Task: estimate the r2SCAN+U result for La2MnTiO6 (P21/c).
Answer: net magnetization 0.0 μB/atom

Q: What does r2SCAN give for Ca4Rh7Bi6 (Im-3m)?
A: The net magnetization is 0.0 μB/atom.

Q: What does r2SCAN give for NiZn3 (I4/mmm)?
A: The ρ is 8.42 g/cm^3, the energy above the lowest-energy combination of other phases is 33 meV per atom, the atomisation energy per atom is 2.44 eV per atom and the electronic DOS g(EF) is 0.26 per eV per atom.

Task: estimate the r2SCAN result for Li4CdO3 (R-3m).
Answer: compression modulus 102 GPa

Task: estimate the PBEsol+DMFT at 600 K with a fixed double counting result for NiPt8 (I4/mmm).
Answer: proportion of states on the magnetic ions at the poorer edge of the DMFT band gap, defined as 0 if the gap is absent or set by a broad band 0.00 %

Task: estimate the r2SCAN result for Ba3Nb2O7 (I4/mmm).
Answer: compression modulus 142 GPa

Q: What does r2SCAN give for Sr3CaCl4F4 (P4mm)?
A: The rigidity modulus is 28 GPa and the modulus of elasticity is 71 GPa.

Task: estimate the r2SCAN result for Mg2SiO4 (magnesium orthosilicate) (P-3m1).
Answer: net magnetization 0.0 μB/atom

Task: estimate the G0W0 from HSE06 result for Ba4GaSbO8 (Cmmm).
Answer: minimum direct G0W0 band gap (HSE06 starting point) 5.22 eV and smallest vertical gap relative to the band gap Eg, both from HSE06-based G₀W₀ 0.00 eV

Task: estimate the r2SCAN result for the (001) facet of Ca5V3O12 (Pnma).
Answer: E_vac − EF 3.2 eV

Q: What does AFQMC on cohesion (with the RPA's size correction) give for K4BeAs2 (R-3m)?
A: The auxiliary-field QMC cohesive energy E_coh is 2.35 eV per atom and the correlation fraction of the cohesive energy (E_coh^corr/E_coh) is 43.3 %.

Task: estimate the r2SCANh result for wurtsalt ZnZrN2 (P3m1).
Answer: calculated minimum vertical gap between the valence and conduction bands 3.85 eV and ρ 6.27 g/cm^3